r2SCAN+rVV10 gives As3Se2 (space group R-3m) an unscreened Drude plasma energy of 3.86 eV, a smallest principal value of unscreened ħω_p of 3.24 eV, a lowest plasmon energy of 8.63 eV, a solar absorptivity of the opaque material of 54 %, a visible light transmittance of a 10 nm film of 25 % and a spectral width of the indefinite-permittivity range of 0.00 eV. r²SCAN gives hexagonal Ru₃Sc₃As₂P (space group P6̄2m) an unscreened Drude plasma energy of 3.93 eV, a smallest principal value of unscreened ħω_p of 1.33 eV, a lowest plasmon energy of 19.73 eV, a solar absorptivity of the opaque material of 48 %, a visible light transmittance of a 10 nm film of 24 % and a spectral width of the indefinite-permittivity range of 1.06 eV. r²SCAN predicts that Hf3ZrAu2 (space group P4mm) has an unscreened Drude plasma energy of 3.63 eV, a smallest principal value of unscreened ħω_p of 3.03 eV, a lowest plasmon energy of 13.53 eV, a solar absorptivity of the opaque material of 44 %, a visible light transmittance of a 10 nm film of 22 % and a spectral width of the indefinite-permittivity range of 0.00 eV. r²SCAN predicts that Au4ZnGa (space group Cmc21) has an unscreened Drude plasma energy of 5.55 eV, a smallest principal value of unscreened ħω_p of 5.20 eV, a plasmonic figure of merit −ε′/ε″ at 633 nm of 0.96, a solar absorptivity of the opaque material of 25 %, a visible light transmittance of a 10 nm film of 22 % and a spectral width of the indefinite-permittivity range of 0.00 eV. r²SCAN predicts that orthorhombic SrBa₂Ge₆ (space group Immm) has an unscreened Drude plasma energy of 2.52 eV, a smallest principal value of unscreened ħω_p of 0.83 eV, a lowest plasmon energy of 1.26 eV, an interband threshold energy Eib of 0.54 eV, a width of the transparent region above the plasmon frequency of 0.00 eV and a solar absorptivity of the opaque material of 61 %. r²SCAN gives orthorhombic Mo₃W₃V₂ (space group Immm) an unscreened Drude plasma energy of 6.40 eV, a smallest principal value of unscreened ħω_p of 5.72 eV, a lowest plasmon energy of 10.78 eV, a plasmonic figure of merit −ε′/ε″ at 633 nm of 0.11, a solar absorptivity of the opaque material of 35 % and a visible light transmittance of a 10 nm film of 17 %. r²SCAN predicts that Y2Ni6B (space group Fm-3m) has an unscreened Drude plasma energy of 1.71 eV, a lowest plasmon energy of 15.23 eV, a solar absorptivity of the opaque material of 43 %, a visible light transmittance of a 10 nm film of 20 % and an average imaginary part of the interband relative permittivity (800–2500 nm) of 43. r²SCAN gives tetragonal In₄CuZr₅ (space group P4/mmm) an unscreened Drude plasma energy of 3.71 eV, a smallest principal value of unscreened ħω_p of 2.07 eV, a lowest plasmon energy of 14.22 eV, a solar absorptivity of the opaque material of 45 %, a visible light transmittance of a 10 nm film of 29 % and a spectral width of the indefinite-permittivity range of 0.00 eV. r2SCAN+rVV10 gives monoclinic Au₂Ba₃As₄ (space group C2/m) an unscreened Drude plasma energy of 1.70 eV, a smallest principal value of unscreened ħω_p of 0.48 eV, a lowest plasmon energy of 11.64 eV, a solar absorptivity of the opaque material of 59 %, a visible light transmittance of a 10 nm film of 38 % and a spectral width of the indefinite-permittivity range of 0.00 eV. r²SCAN gives tetragonal Ni₂TcU (space group P4/mmm) an unscreened Drude plasma energy of 4.44 eV, a smallest principal value of unscreened ħω_p of 4.34 eV, a lowest plasmon energy of 15.64 eV, a solar absorptivity of the opaque material of 40 %, a visible light transmittance of a 10 nm film of 12 % and a spectral width of the indefinite-permittivity range of 0.00 eV. r²SCAN predicts that orthorhombic Rh₆ScY₅ (space group Cmmm) has an unscreened Drude plasma energy of 4.53 eV, a smallest principal value of unscreened ħω_p of 4.37 eV, a lowest plasmon energy of 11.37 eV, a plasmonic figure of merit −ε′/ε″ at 633 nm of 0.51, a solar absorptivity of the opaque material of 40 % and a visible light transmittance of a 10 nm film of 46 %. r²SCAN predicts that tetragonal Ga₅Cu₃La₂ (space group P4̄m2) has an unscreened Drude plasma energy of 3.95 eV, a smallest principal value of unscreened ħω_p of 3.21 eV, a lowest plasmon energy of 13.11 eV, a plasmonic figure of merit −ε′/ε″ at 633 nm of 0.17, a solar absorptivity of the opaque material of 37 % and a visible light transmittance of a 10 nm film of 17 %. r²SCAN predicts that hexagonal Cu₄PtLa (space group P6̄m2) has an unscreened Drude plasma energy of 4.26 eV, a smallest principal value of unscreened ħω_p of 3.41 eV, a lowest plasmon energy of 11.20 eV, a plasmonic figure of merit −ε′/ε″ at 633 nm of 0.39, a solar absorptivity of the opaque material of 35 % and a visible light transmittance of a 10 nm film of 33 %. r²SCAN predicts that orthorhombic AgNiSr₂As₄ (space group Amm2) has an unscreened Drude plasma energy of 4.45 eV, a smallest principal value of unscreened ħω_p of 2.10 eV, a lowest plasmon energy of 13.63 eV, a plasmonic figure of merit −ε′/ε″ at 633 nm of 0.07, a solar absorptivity of the opaque material of 47 % and a visible light transmittance of a 10 nm film of 46 %. r²SCAN predicts that cubic Al₂RuTa₃C (space group Fd3̄m) has an unscreened Drude plasma energy of 2.45 eV, a lowest plasmon energy of 20.19 eV, a solar absorptivity of the opaque material of 44 %, a visible light transmittance of a 10 nm film of 20 % and an average imaginary part of the interband relative permittivity (800–2500 nm) of 42. r²SCAN predicts that tetragonal Sn₈NiSr₂ (space group P4/mmm) has an unscreened Drude plasma energy of 4.11 eV, a smallest principal value of unscreened ħω_p of 4.03 eV, a lowest plasmon energy of 13.15 eV, a plasmonic figure of merit −ε′/ε″ at 633 nm of 0.98, a solar absorptivity of the opaque material of 23 % and a visible light transmittance of a 10 nm film of 19 %.